Calculated properties

When Nb6 Ni1 V1 (space group I4/mmm, tetragonal) is calculated with r2SCAN meta-GGA, the shear modulus G is 44.1 GPa, the modulus of elasticity is 122 GPa, the Poisson coefficient is 0.38, the crystal density is 8.34 g/cm3, the K is 172 GPa and the elastic anisotropy index Aᵁ is 0.09.
We ran r2SCAN meta-GGA on B2 Ni2 Sc1 (space group I4/mmm, tetragonal) and found that its shear modulus G is 120 GPa, its modulus of elasticity is 304 GPa, its Poisson coefficient is 0.27, its crystal density is 6.05 g/cm3, its K is 216 GPa and its elastic anisotropy index Aᵁ is 0.94.
When Cl1 Eu2 H3 (space group P-3m1, trigonal) is calculated with r2SCAN meta-GGA, the shear modulus G is 28.1 GPa, the modulus of elasticity is 69.4 GPa, the Poisson coefficient is 0.24, the crystal density is 6.01 g/cm3, the K is 43.4 GPa and the elastic anisotropy index Aᵁ is 0.70.
When C15H15NO2 (space group P-1, triclinic) is calculated with r2SCAN+rVV10, the shear modulus G is 6.0 GPa, the modulus of elasticity is 15.6 GPa, the Poisson coefficient is 0.31, the crystal density is 1.42 g/cm3, the K is 12.5 GPa and the elastic anisotropy index Aᵁ is 4.7.
When As1 C2 Zr3 (space group P63/mmc, hexagonal) is calculated with r2SCAN meta-GGA, the shear modulus G is 124 GPa, the modulus of elasticity is 304 GPa, the Poisson coefficient is 0.23, the crystal density is 6.74 g/cm3, the K is 187 GPa and the elastic anisotropy index Aᵁ is 0.14.
We ran r2SCAN meta-GGA on LBO (lithium triborate) and found that its shear modulus G is 49.3 GPa, its modulus of elasticity is 125 GPa, its Poisson coefficient is 0.26, its crystal density is 2.48 g/cm3, its K is 86.5 GPa and its elastic anisotropy index Aᵁ is 1.8. As measured, it has a density of 2.474 g/cm³ (single crystal).
We ran r2SCAN+rVV10 on Te5 Ti1 (space group Cm, monoclinic) and found that its shear modulus G is 14.9 GPa, its modulus of elasticity is 36.9 GPa, its Poisson coefficient is 0.24, its crystal density is 6.16 g/cm3, its K is 21.2 GPa and its elastic anisotropy index Aᵁ is 3.6.
We ran r2SCAN meta-GGA on Cu1 Rh1 Se4 Sn1 (space group Imma, orthorhombic) and found that its shear modulus G is 37.8 GPa, its modulus of elasticity is 97.9 GPa, its Poisson coefficient is 0.29, its crystal density is 6.56 g/cm3, its K is 79.2 GPa and its elastic anisotropy index Aᵁ is 0.23.
We ran r2SCAN meta-GGA on Ag1 Pt1 Sc4 (space group F-43m, cubic) and found that its shear modulus G is 28.3 GPa, its modulus of elasticity is 76.4 GPa, its Poisson coefficient is 0.35, its crystal density is 6.37 g/cm3, its K is 85.1 GPa and its elastic anisotropy index Aᵁ is 0.18.
When Ag5 Ga1 Y6 (space group Cmmm, orthorhombic) is calculated with r2SCAN meta-GGA, the shear modulus G is 31.7 GPa, the modulus of elasticity is 82.9 GPa, the Poisson coefficient is 0.31, the crystal density is 6.67 g/cm3, the K is 72.1 GPa and the elastic anisotropy index Aᵁ is 0.15.
We ran r2SCAN meta-GGA on In4 La1 Rh2 Sr1 (space group Amm2, orthorhombic) and found that its shear modulus G is 28.1 GPa, its modulus of elasticity is 74.3 GPa, its Poisson coefficient is 0.32, its crystal density is 7.88 g/cm3, its K is 69.1 GPa and its elastic anisotropy index Aᵁ is 1.6.
When Ag1 Rh1 Se2 (space group P63/mmc, hexagonal) is calculated with r2SCAN meta-GGA, the shear modulus G is 18.3 GPa, the modulus of elasticity is 51.2 GPa, the Poisson coefficient is 0.39, the crystal density is 6.86 g/cm3, the K is 76.3 GPa and the elastic anisotropy index Aᵁ is 8.5.
We ran r2SCAN meta-GGA on HfZrO4 (space group P-4m2) and found that its shear modulus G is 63.4 GPa, its modulus of elasticity is 171 GPa, its Poisson coefficient is 0.35, its crystal density is 8.25 g/cm3, its K is 188 GPa and its elastic anisotropy index Aᵁ is 7.2.
When Co1 Ru1 Te4 (space group P21/c, monoclinic) is calculated with r2SCAN meta-GGA, the shear modulus G is 60.6 GPa, the modulus of elasticity is 146 GPa, the Poisson coefficient is 0.21, the crystal density is 8.40 g/cm3, the K is 83.2 GPa and the elastic anisotropy index Aᵁ is 0.34.
We ran r2SCAN meta-GGA on Ba5 Bi1 Ga2 (space group I4/mcm, tetragonal) and found that its shear modulus G is 13.4 GPa, its modulus of elasticity is 33.5 GPa, its Poisson coefficient is 0.25, its crystal density is 5.17 g/cm3, its K is 22.1 GPa and its elastic anisotropy index Aᵁ is 0.48.
When N1 O1 Ti6 (space group P-31c, trigonal) is calculated with r2SCAN meta-GGA, the shear modulus G is 102 GPa, the modulus of elasticity is 254 GPa, the Poisson coefficient is 0.24, the crystal density is 4.84 g/cm3, the K is 165 GPa and the elastic anisotropy index Aᵁ is 0.19.
We ran r2SCAN meta-GGA on V2CrZn (space group P4/mmm) and found that its shear modulus G is 85.1 GPa, its modulus of elasticity is 218 GPa, its Poisson coefficient is 0.28, its crystal density is 7.04 g/cm3, its K is 166 GPa and its elastic anisotropy index Aᵁ is 0.31.
When Ca1 Ge1 Mg3 N4 (space group Cm, monoclinic) is calculated with r2SCAN meta-GGA, the shear modulus G is 69.3 GPa, the modulus of elasticity is 174 GPa, the Poisson coefficient is 0.26, the crystal density is 3.49 g/cm3, the K is 119 GPa and the elastic anisotropy index Aᵁ is 0.42.
When C2 P1 V3 (space group P63/mmc, hexagonal) is calculated with r2SCAN meta-GGA, the shear modulus G is 158 GPa, the modulus of elasticity is 392 GPa, the Poisson coefficient is 0.24, the crystal density is 5.58 g/cm3, the K is 253 GPa and the elastic anisotropy index Aᵁ is 0.39.
When Pr2Pd2Cd (space group P4/mbm) is calculated with r2SCAN meta-GGA, the shear modulus G is 27.4 GPa, the modulus of elasticity is 73.5 GPa, the Poisson coefficient is 0.34, the crystal density is 8.37 g/cm3, the K is 77.2 GPa and the elastic anisotropy index Aᵁ is 0.44.
When Ir1 Rh1 V2 (space group Cmmm, orthorhombic) is calculated with r2SCAN meta-GGA, the shear modulus G is 121 GPa, the modulus of elasticity is 313 GPa, the Poisson coefficient is 0.29, the crystal density is 12.1 g/cm3, the K is 251 GPa and the elastic anisotropy index Aᵁ is 0.49.
We ran r2SCAN meta-GGA on Co1 Ge2 La1 (space group Cmcm, orthorhombic) and found that its shear modulus G is 54.1 GPa, its modulus of elasticity is 136 GPa, its Poisson coefficient is 0.26, its crystal density is 7.34 g/cm3, its K is 93.1 GPa and its elastic anisotropy index Aᵁ is 0.13.
When PbTcO3 (space group Fd-3m) is calculated with r2SCAN meta-GGA, the shear modulus G is 77.3 GPa, the modulus of elasticity is 200 GPa, the Poisson coefficient is 0.29, the crystal density is 8.41 g/cm3, the K is 163 GPa and the elastic anisotropy index Aᵁ is 0.15.
When ordered AuSb0.5As0.5 (space group R-3m, rhombohedral) is calculated with r2SCAN meta-GGA, the shear modulus G is 24.9 GPa, the modulus of elasticity is 69.1 GPa, the Poisson coefficient is 0.39, the crystal density is 11.5 g/cm3, the K is 102 GPa and the elastic anisotropy index Aᵁ is 7.5.
When Ni1 O6 Sr2 Ta1 (space group Fm-3m, cubic) is calculated with r2SCAN+U, the shear modulus G is 68.5 GPa, the modulus of elasticity is 180 GPa, the Poisson coefficient is 0.31, the crystal density is 7.00 g/cm3, the K is 160 GPa and the elastic anisotropy index Aᵁ is 0.97.
We ran r2SCAN meta-GGA on Fe1 Hf1 Ru1 Si1 (space group F-43m, cubic) and found that its shear modulus G is 121 GPa, its modulus of elasticity is 309 GPa, its Poisson coefficient is 0.28, its crystal density is 11.1 g/cm3, its K is 235 GPa and its elastic anisotropy index Aᵁ is 0.08.
When Sr3AlO4F (space group I4/mcm) is calculated with r2SCAN meta-GGA, the shear modulus G is 61.3 GPa, the modulus of elasticity is 153 GPa, the Poisson coefficient is 0.25, the crystal density is 4.87 g/cm3, the K is 99.7 GPa and the elastic anisotropy index Aᵁ is 0.18.
When In1 La7 (space group Fm-3m, cubic) is calculated with r2SCAN meta-GGA, the shear modulus G is 14.5 GPa, the modulus of elasticity is 37.4 GPa, the Poisson coefficient is 0.29, the crystal density is 6.61 g/cm3, the K is 29.0 GPa and the elastic anisotropy index Aᵁ is 2.3.
We ran r2SCAN meta-GGA on Co3 Se8 (space group R-3, rhombohedral) and found that its shear modulus G is 54.3 GPa, its modulus of elasticity is 133 GPa, its Poisson coefficient is 0.23, its crystal density is 6.73 g/cm3, its K is 81.4 GPa and its elastic anisotropy index Aᵁ is 0.18.
We ran r2SCAN meta-GGA on Mg2 Ni1 Pt1 (space group I4/mmm, tetragonal) and found that its shear modulus G is 53.5 GPa, its modulus of elasticity is 139 GPa, its Poisson coefficient is 0.30, its crystal density is 8.59 g/cm3, its K is 118 GPa and its elastic anisotropy index Aᵁ is 2.2.
When SrAuAl4Ge2 (space group R-3m) is calculated with r2SCAN meta-GGA, the shear modulus G is 45.5 GPa, the modulus of elasticity is 113 GPa, the Poisson coefficient is 0.25, the crystal density is 5.26 g/cm3, the K is 73.8 GPa and the elastic anisotropy index Aᵁ is 0.45.
When La1 Pd1 Si1 (space group P63/mmc, hexagonal) is calculated with r2SCAN meta-GGA, the shear modulus G is 32.3 GPa, the modulus of elasticity is 87.1 GPa, the Poisson coefficient is 0.35, the crystal density is 6.71 g/cm3, the K is 94.0 GPa and the elastic anisotropy index Aᵁ is 0.19.